| Formula | Symmetry | Case | Functional | Remark | Result |
|---|---|---|---|---|---|
| Ca2LaTaO6 | P-1 | temperature: 300 | Boltzmann equation in r2SCAN | - | r2SCAN direction-averaged lattice thermal conductivity κ$_{L}$ at 300 K 2.41 W/(m K); smallest eigenvalue of the κ$_{L}$ tensor at 300 K (r2SCAN-BTE) 2.21 W/(m K); κ$_{L}$,max/κ$_{L}$,min at 300 K (r2SCAN, BTE) 1.16; r2SCAN average phonon linewidth-to-frequency ratio at 300 K 4.2 %; coherence fraction κ$_{C}$/(κ$_{P}$ + κ$_{C}$) at 300 K from r2SCAN BTE calculations 23.49 % |
| KBaYWO$_{6}$(210) surface | F$\bar{4}$3m | - | r²SCAN | - | surface formation energy 1.24 J/m^2 |
| (NO)F·3HF | R3 | - | HSE | - | computed bandgap energy 5.53 eV |
| ZnMo$_{2}$F$_{8}$ | P$\bar{1}$ | temperature: 300 | r2SCAN+U | without scattering by spins | largest eigenvalue of κ$_{lat}$ (r2SCAN+U, phonon BTE, T = 300 K) 3.87 W/(m K); average lattice thermal conductivity of the isotopically pure crystal at 300 K (BTE, r2SCAN+U) 3.17 W/(m K); lattice thermal conductivity along the a axis at 300 K from the Boltzmann transport equation with r2SCAN+U 3.68 W/(m K); κ$_{lat}$,b (300 K, BTE, r²SCAN+U) 3.23 W/(m K); κ$_{L}$ along c at 300 K (r2SCAN+U, phonon BTE) 2.51 W/(m K) |